Computed values

1. indium monosulfide (No. 139): HSE06 with spin–orbit coupling intrinsic a-axis conductivity per unit relaxation time (σ<sub>a</sub>/τ) at T = 300 K 1.4e-05 ×10¹⁸ per Ω m s, intrinsic a-axis conductivity per unit relaxation time (σ<sub>a</sub>/τ) at T = 600 K 0.017 ×10¹⁸ per Ω m s, intrinsic a-axis conductivity per unit relaxation time (σ<sub>a</sub>/τ) at T = 900 K 0.25 ×10¹⁸ per Ω m s, undoped electrical conductivity over relaxation time along the c axis at 300 K 2.1e-05 ×10¹⁸ per Ω m s, undoped electrical conductivity over relaxation time along the c axis at 600 K 0.026 ×10¹⁸ per Ω m s, undoped electrical conductivity over relaxation time along the c axis at 900 K 0.36 ×10¹⁸ per Ω m s
2. silver zirconium telluride Ag<sub>2</sub>ZrTe<sub>3</sub> (No. 12): r2SCAN with spin–orbit coupling (remark: The undoped crystal's own electrons and holes change the coefficient by 10 μV/K or more up to 10¹⁹ per cm³ at 600 K and up to 10²⁰ at 900 K, and the second set's often at heavier doping and lower temperature too. Those values hang on the gap, and on giving electrons and holes the same relaxation time. r2SCAN usually makes a gap too narrow. HSE06 gives these bands a gap of 0.77 eV) intrinsic σ/τ along the most conductive axis at 300 K 0.00040 ×10¹⁸ per Ω m s, intrinsic σ/τ along the most conductive axis at 600 K 0.12 ×10¹⁸ per Ω m s, intrinsic σ/τ along the most conductive axis at 900 K 0.99 ×10¹⁸ per Ω m s, undoped σ/τ along the second-best conducting axis at 300 K 0.00031 ×10¹⁸ per Ω m s, undoped σ/τ along the second-best conducting axis at 600 K 0.079 ×10¹⁸ per Ω m s, undoped σ/τ along the second-best conducting axis at 900 K 0.54 ×10¹⁸ per Ω m s
3. dysprosium nickel arsenide Dy<sub>2</sub>NiAs<sub>2</sub> (No. 194): DFT-HSE06 intrinsic a-axis conductivity per unit relaxation time (σ<sub>a</sub>/τ) at T = 300 K 100 ×10¹⁸ per Ω m s, intrinsic a-axis conductivity per unit relaxation time (σ<sub>a</sub>/τ) at T = 600 K 110 ×10¹⁸ per Ω m s, intrinsic a-axis conductivity per unit relaxation time (σ<sub>a</sub>/τ) at T = 900 K 120 ×10¹⁸ per Ω m s, undoped electrical conductivity over relaxation time along the c axis at 300 K 48 ×10¹⁸ per Ω m s, undoped electrical conductivity over relaxation time along the c axis at 600 K 46 ×10¹⁸ per Ω m s, undoped electrical conductivity over relaxation time along the c axis at 900 K 43 ×10¹⁸ per Ω m s
4. strontium palladium titanium oxide Sr<sub>2</sub>PdTiO<sub>6</sub> (No. 87): r2SCAN with spin–orbit coupling (remark: The undoped crystal's own electrons and holes change the coefficient by 10 μV/K or more up to 10¹⁸ per cm³ at 600 K and up to 10¹⁹ at 900 K, and the second set's often at heavier doping and lower temperature too. Those values, of which some even have their sign reversed, hang on the gap, and on giving electrons and holes the same relaxation time. r2SCAN usually makes a gap too narrow. HSE06 gives these bands a gap of 2.27 eV) intrinsic σ/τ at 600 K 0.0019 ×10¹⁸ per Ω m s, intrinsic σ/τ at 900 K 0.088 ×10¹⁸ per Ω m s
5. platinum diselenide (No. 166): r2SCAN with spin–orbit coupling (remark: The undoped crystal's own electrons and holes change the coefficient by 10 μV/K or more up to 10¹⁹ per cm³ at 300 K, up to 10²⁰ at 600 K and up to 10²⁰ at 900 K, and the second set's often at heavier doping and lower temperature too. Those values, of which some even have their sign reversed, hang on the gap, and on giving electrons and holes the same relaxation time. r2SCAN usually makes a gap too narrow. HSE06 gives these bands a gap of 0.46 eV) intrinsic σ/τ at 300 K 0.12 ×10¹⁸ per Ω m s, intrinsic σ/τ at 600 K 2.2 ×10¹⁸ per Ω m s, intrinsic σ/τ at 900 K 7.0 ×10¹⁸ per Ω m s
6. Hf2CuGe4 (Cmcm): r2SCAN with spin–orbit coupling (remark: The undoped crystal's own electrons and holes change the coefficient by 10 μV/K or more up to 10²¹ per cm³ at 300 K, up to 10²¹ at 600 K and up to 10²¹ at 900 K, and the second set's often at heavier doping and lower temperature too. Those values hang on the overlap, and on giving electrons and holes the same relaxation time) intrinsic a-axis conductivity per unit relaxation time (σ<sub>a</sub>/τ) at T = 300 K 320 ×10¹⁸ per Ω m s, intrinsic a-axis conductivity per unit relaxation time (σ<sub>a</sub>/τ) at T = 600 K 310 ×10¹⁸ per Ω m s, intrinsic a-axis conductivity per unit relaxation time (σ<sub>a</sub>/τ) at T = 900 K 310 ×10¹⁸ per Ω m s, intrinsic electrical conductivity in the b direction divided by the relaxation time at 300 K 98 ×10¹⁸ per Ω m s, intrinsic electrical conductivity in the b direction divided by the relaxation time at 600 K 91 ×10¹⁸ per Ω m s, intrinsic electrical conductivity in the b direction divided by the relaxation time at 900 K 86 ×10¹⁸ per Ω m s
7. strontium calcium arsenide SrCaAs<sub>2</sub> (No. 189): r2SCAN with spin–orbit coupling (remark: The undoped crystal's own electrons and holes change the coefficient by 10 μV/K or more up to 10¹⁸ per cm³ at 300 K, up to 10¹⁹ at 600 K and up to 10²⁰ at 900 K, and the second set's often at heavier doping and lower temperature too. Those values, of which some even have their sign reversed, hang on the gap, and on giving electrons and holes the same relaxation time. r2SCAN usually makes a gap too narrow. HSE06 gives these bands a gap of 0.57 eV) intrinsic σ/τ at 300 K 0.023 ×10¹⁸ per Ω m s, intrinsic σ/τ at 600 K 0.84 ×10¹⁸ per Ω m s, intrinsic σ/τ at 900 K 3.4 ×10¹⁸ per Ω m s
8. strontium scandium sulfide SrSc<sub>2</sub>S<sub>4</sub> (No. 62): r2SCAN with spin–orbit coupling intrinsic σ/τ at 900 K 0.00014 ×10¹⁸ per Ω m s